Calculated properties

## Nb [Im-3m], Cr migration by the vacancy mechanism, path: the lowest for long-range travel, on Nb's site, paired with a vacancy of Nb
r²SCAN results
remark: an unconfirmed saddle
barrier height for migration: 0.84 eV

## nitrogen on the oxygen site near the interface of a-HfO2 on a-InGa3Zn2O8, 0.1 Å into the amorphous InGa3Zn2O8 from interface 1, at a site bonded to 2 Hf + 1 In
r²SCAN results
remark: one site in one model; one charge is only metastable; the glass itself may hold the carrier; includes a wider rearrangement of the stack; not converged with the cell's size; its depth differs with its charge; the same calculation in HSE06 missed its lab check
ε(+2/+1) − E_VBM, a-InGa3Zn2O8: 2.45 eV
ε(+1/0) − E_VBM, a-InGa3Zn2O8: 2.39 eV

## clean (1-102) face of α-phase Al2O3, etch step *Al + *OH + HCl(g) → *Al-Cl + H2O(g) (HCl turning OH into H2O; once the site has reacted with 1 HCl), 1.22 nm² cell
RPBE//r2SCAN+rVV10 results
remark: not checked against measurements; a higher saddle may lie on the way; the saddle covers only a later part of the step
energy barrier from the adsorbed reactants to the transition state: 0.66 eV
barrier height relative to the separated reactants: 0.60 eV

## BSG dielectric containing four boron atoms per 15 silicon atoms (represented by Si30B8O72), reaction B-O + HCl → B-Cl + H-O of one molecule with one B-O bond, at one 1.37 Å bond picked as typical, with the attacked B bonded to 3 O, and the leaving O to 1 B and 1 Si at an angle of 131° to the bond
PBE0-D3(BJ) on r2SCAN+rVV10 geometries results
remark: the same calculation in r2SCAN+rVV10 missed its lab check on reaction energies; the glass is a bond-switching model
ΔE_rxn (vs. free molecule + empty glass, negative = favourable): 0.54 eV

## vapor-phase oxidative addition reaction between Ir(acac)(CO) and HBr yielding IrH(acac)Br(CO), acac: acetylacetonate
ωB97X-D3(BJ) results
298 K reaction entropy at 1 bar: -144.9 J/(mol K)
ZPE correction to ΔH_rxn: 9.0 kJ mol⁻¹

## dissociation of adsorbed MoI4 into adsorbed MoI3 and I on CH3-precovered Mo(110) (7.1 CH3 per nm²), 1.12 nm² cell
RPBE//rev-vdW-DF2 results
remark: the layer rearranges into a higher form than its reference, and a lower one may exist
E_TS − E(gas-phase reactant): 2.59 eV

## TiI4 adsorbed on Al-terminated Al3Ti(110) precovered with 6.4 I per nm², 1.4 nm² cell
rev-vdW-DF2 results
remark: this method missed its lab check on clean surfaces; the layer has a lower arrangement that the search missed; it binds differently on the clean surface
adsorption energy difference from the bare surface (positive if weaker): 1.84 eV

## the gas-phase dissociative ionization e⁻ + SeCl(OSiMe3) → Se(OSiMe3)⁺ + Cl + 2 e⁻
CCSD(T)//ωB97X-D3(BJ) results
remark: not checked against measurements
thermochemical reaction threshold ΔE(0 K): 10.71 eV